crystal & theory & remark & result \\
\hline
crystalline W$_{3}$ZrC$_{4}$ in contact with a-HfO$_{2}$, with 2 O/nm² at the interface & r2SCAN meta-GGA & a learned potential made the glass & vacuum work function of the separated metal slab 5.424 eV; work per unit area to separate the interface without relaxation 3.427 J/m2 \\
crystalline WC in contact with a-HfSiO$_{4}$, with 2 O/nm² at the interface & r2SCAN meta-GGA & a learned potential made the glass & vacuum work function of the separated metal slab 5.070 eV; work per unit area to separate the interface without relaxation 1.409 J/m2 \\
Os$_{3}$Ta in contact with a-Al$_{2}$O$_{3}$ & r2SCAN meta-GGA & a learned potential made the glass & vacuum work function of the separated metal slab 4.328 eV; work per unit area to separate the interface without relaxation 2.579 J/m2 \\
crystalline Zr on amorphous HfO2 with 7 O/nm² between them & r2SCAN meta-GGA & a learned potential made the glass & vacuum work function of the separated metal slab 3.734 eV; work per unit area to separate the interface without relaxation 3.314 J/m2 \\
largely disordered NbY in contact with a-HfO$_{2}$, with 2 O/nm² at the interface & r2SCAN meta-GGA & a learned potential made the glass & vacuum work function of the separated metal slab 3.049 eV; work per unit area to separate the interface without relaxation 4.088 J/m2 \\
Al in contact with a-ZrO$_{2}$ & r2SCAN meta-GGA & a learned potential made the glass & vacuum work function of the separated metal slab 4.168 eV; work per unit area to separate the interface without relaxation 1.999 J/m2 \\
crystalline NbV in contact with a-Al$_{2}$O$_{3}$, with 4.5 O/nm² at the interface & r2SCAN meta-GGA & a learned potential made the glass & vacuum work function of the separated metal slab 4.598 eV; work per unit area to separate the interface without relaxation 2.662 J/m2 \\
Be$_{3}$Sn in contact with a-HfO$_{2}$ & r2SCAN meta-GGA & a learned potential made the glass & vacuum work function of the separated metal slab 4.149 eV; work per unit area to separate the interface without relaxation 2.505 J/m2 \\
crystalline TiN in contact with a-Al$_{2}$O$_{3}$, with 4.5 O/nm² at the interface & r2SCAN meta-GGA & a learned potential made the glass & vacuum work function of the separated metal slab 6.079 eV \\
crystalline Os in contact with a-HfO$_{2}$, with 4.5 O/nm² at the interface & r2SCAN meta-GGA & a learned potential made the glass & vacuum work function of the separated metal slab 5.835 eV; work per unit area to separate the interface without relaxation 1.558 J/m2 \\
crystalline Nb in contact with a-ZrO$_{2}$, with 7 O/nm² at the interface & r2SCAN meta-GGA & a learned potential made the glass & vacuum work function of the separated metal slab 5.100 eV; work per unit area to separate the interface without relaxation 2.864 J/m2 \\
crystalline Ti$_{3}$MoN$_{4}$ in contact with a-HfO$_{2}$, with 7 O/nm² at the interface & r2SCAN meta-GGA & a learned potential made the glass & vacuum work function of the separated metal slab 6.156 eV \\